{"compound": "Ba1 F8 Li2 Np1", "space_group": "No. 5", "method": "r2SCAN shifted to the HSE06 gap", "direct optical absorption onset E_onset at 1 μm⁻¹ [eV]": 4.15, "calculated absorption edge offset above Eg [eV]": 0.11, "direct optical absorption onset E_onset at 10 μm⁻¹ [eV]": 7.00, "direct contribution to the absorption coefficient at 589 nm [per μm]": 0.00, "ideal solar conversion efficiency of a 0.5 micron thick PV cell without phonon-assisted absorption [%]": 0.0}
{"compound": "Ga1 K1 O8 Si3", "space_group": "No. 2", "method": "r2SCAN shifted to the HSE06 gap", "direct optical absorption onset E_onset at 1 μm⁻¹ [eV]": 7.02, "calculated absorption edge offset above Eg [eV]": 0.51, "direct optical absorption onset E_onset at 10 μm⁻¹ [eV]": 8.17, "direct contribution to the absorption coefficient at 589 nm [per μm]": 0.00, "ideal solar conversion efficiency of a 0.5 micron thick PV cell without phonon-assisted absorption [%]": 0.0}
{"compound": "F4 Fe1 Zn1", "space_group": "No. 65", "method": "r2SCAN+U shifted to the HSE06 gap", "direct optical absorption onset E_onset at 1 μm⁻¹ [eV]": 4.85, "calculated absorption edge offset above Eg [eV]": 2.00, "direct optical absorption onset E_onset at 10 μm⁻¹ [eV]": 7.18, "direct contribution to the absorption coefficient at 589 nm [per μm]": 0.00, "ideal solar conversion efficiency of a 0.5 micron thick PV cell without phonon-assisted absorption [%]": 0.0}
{"compound": "AsPO4", "space_group": "Pnma", "method": "r2SCAN+rVV10 shifted to the HSE06 gap", "direct optical absorption onset E_onset at 1 μm⁻¹ [eV]": 6.61, "calculated absorption edge offset above Eg [eV]": 0.12, "direct optical absorption onset E_onset at 10 μm⁻¹ [eV]": 6.73, "direct contribution to the absorption coefficient at 589 nm [per μm]": 0.00, "ideal solar conversion efficiency of a 0.5 micron thick PV cell without phonon-assisted absorption [%]": 0.0}
{"compound": "Al1 O3 Y1", "space_group": "No. 63", "method": "r2SCAN shifted to the HSE06 gap", "direct optical absorption onset E_onset at 1 μm⁻¹ [eV]": 6.27, "calculated absorption edge offset above Eg [eV]": 0.53, "direct optical absorption onset E_onset at 10 μm⁻¹ [eV]": 7.20, "direct contribution to the absorption coefficient at 589 nm [per μm]": 0.00, "ideal solar conversion efficiency of a 0.5 micron thick PV cell without phonon-assisted absorption [%]": 0.0}
{"compound": "F2 Na1 Tl1", "space_group": "No. 129", "method": "r2SCAN+rVV10 shifted to the HSE06 gap", "direct optical absorption onset E_onset at 1 μm⁻¹ [eV]": 4.00, "calculated absorption edge offset above Eg [eV]": 0.05, "direct optical absorption onset E_onset at 10 μm⁻¹ [eV]": 4.00, "direct contribution to the absorption coefficient at 589 nm [per μm]": 0.00, "ideal solar conversion efficiency of a 0.5 micron thick PV cell without phonon-assisted absorption [%]": 0.0}
{"compound": "At4 Na2 Pb1", "space_group": "No. 65", "method": "r2SCAN+rVV10 shifted to the HSE06 gap", "direct optical absorption onset E_onset at 1 μm⁻¹ [eV]": 3.13, "calculated absorption edge offset above Eg [eV]": 0.21, "direct optical absorption onset E_onset at 10 μm⁻¹ [eV]": 3.49, "direct contribution to the absorption coefficient at 589 nm [per μm]": 0.00, "ideal solar conversion efficiency of a 0.5 micron thick PV cell without phonon-assisted absorption [%]": 2.9}
{"compound": "FrRa2Cr2F11", "space_group": "I4/mmm", "method": "r2SCAN+U shifted to the HSE06 gap", "direct optical absorption onset E_onset at 1 μm⁻¹ [eV]": 6.87, "calculated absorption edge offset above Eg [eV]": 1.01, "direct optical absorption onset E_onset at 10 μm⁻¹ [eV]": 6.91, "direct contribution to the absorption coefficient at 589 nm [per μm]": 0.00, "ideal solar conversion efficiency of a 0.5 micron thick PV cell without phonon-assisted absorption [%]": 0.0}